DFT results

We ran TASK on PdSeS in P3m1 and found that its density of states within about 0.4 eV of the Fermi level is 0.303 states/eV per atom.

We ran PBEsol on a neutral C vacancy (next to 3 Ta and 3 Ti) in Ta2Ti3C5 in R-3m (40-atom cell) and found that its density of states within about 0.4 eV of the Fermi level is 0.268 states/eV per atom.

We ran r2SCAN on Ag5 Sb1 Zn1 in P4/mmm and found that its density of states within about 0.4 eV of the Fermi level is 0.339 states/eV per atom.

We ran WC on a neutral Co antisite on the Ru site in Co1 Mo1 Ru1 Ti3 in P4mm (24 atoms/cell) and found that its density of states within about 0.4 eV of the Fermi level is 0.832 states/eV per atom.

We ran r2SCAN on Ge1 Ni9 V2 in P4/mmm and found that its density of states within about 0.4 eV of the Fermi level is 0.855 states/eV per atom, its spin polarisation near the Fermi level is 40.03 % and its largest spin moment on one atom is 0.668 μB.

When Ir1 Rh2 V1 Y2 in C2/m is calculated with LAK, the density of states within about 0.4 eV of the Fermi level is 0.547 states/eV per atom.

When Ag1 Ir1 Ni2 O6 in R3 is calculated with r2SCAN (remark: doubtful), the density of states within about 0.4 eV of the Fermi level is 0.565 states/eV per atom, the spin polarisation near the Fermi level is 5.22 % and the largest spin moment on one atom is 1.437 μB.

We ran OFR2 on a Sc-for-Ni substitution in B1 Ni2 in I4/mcm (1 in every 16 substituted) and found that its density of states within about 0.4 eV of the Fermi level is 0.564 states/eV per atom.

We ran r2SCAN on Sr2HfCoO6 in I4/mmm and found that its density of states within about 0.4 eV of the Fermi level is 0.342 states/eV per atom, its spin polarisation near the Fermi level is -91.45 % and its largest spin moment on one atom is 0.720 μB.

We ran BLYP on a neutral Mg-site vacancy (site 2 of 5) in Mg15 Mn1 in P-6m2 (48 atoms/cell) and found that its density of states within about 0.4 eV of the Fermi level is 0.474 states/eV per atom, its spin polarisation near the Fermi level is -20.62 %, its net spin moment of the cell is 10.92 μB and its largest spin moment on one atom is 3.540 μB.

When Bi1 C1 La2 Mg1 in P4/mmm is calculated with HSE06, the density of states within about 0.4 eV of the Fermi level is 0.357 states/eV per atom.

When TiNbMo in P3m1 is calculated with vdW-DF2, the density of states within about 0.4 eV of the Fermi level is 1.169 states/eV per atom.